Simulation summary

Ti4CN3 (R-3m) | r2SCAN | shear modulus 205 GPa | Young's modulus 498 GPa